Computed values

The mean line of the regular O atoms inside the amorphous SiO2 on the channel's lower face in a stack of La-doped HfO2/SiO2 on Si(001) was studied in PBEsol ΔSCF on HSE06 geometries (remark: one small model of the interface; includes this model's interface dipole), where its O 1s peak position in binding energy (zero at the Si VBM, one-point experimental calibration) equals 532.37 eV.